Computed values

Compound & System & Method & Remark & avg. Ca Born effective charge (BEC, aa component) [e] & bb component of the Born effective charge tensor averaged over Ca sites [e] & Mean Born effective charge Z*cc of Ca [e] & avg. Ti Born effective charge (BEC, aa component) [e] & bb component of the Born effective charge tensor averaged over Ti sites [e] & Mean Born effective charge Z*cc of Ti [e] \\
\hline
perovskite (CaTiO3)_8 containing 1 Ti-site In and 1 O-site F & lowest arrangement found, stress-free, space group P1, pseudocubic axes a ≤ b ≤ c & PBEsol on r2SCAN+rVV10 geometries & not checked against measurements & 2.39 & 2.42 & 2.51 & 6.48 & 6.43 & 6.13 \\